Formula  Space group  System  Functional  Remark  Result
orthorhombic TiNiSi  No. 62  uniaxially strained by +3% along [010]  PBE  -  distance from Si to its farthest first-shell neighbor 2.667 Å; average Poisson strain -0.860 %
Cd₂AsBr  No. 156  ε_biax = -0.5% in the (0001) plane  MACE-MPA-0+D3(BJ) (machine-learned potential)  without LO-TO splitting  top zone-centre optical mode 217 cm-1
YSc₂GaN₄  No. 139  -3% (100) biaxial strain, out-of-plane dimension fixed  PBEsol  -  strain-induced change in total energy 37.29 meV/atom; direction-averaged in-plane stress σ_ip (positive for tension) -18.20 GPa
Ba4AlSn3  Pmm2  +1.2% biaxial strain in the (001) plane  PET-MAD-S 1.6 (machine-learned potential)  -  strain-induced change in total energy 2.023 meV/atom; direction-averaged in-plane stress σ_ip (positive for tension) 0.677 GPa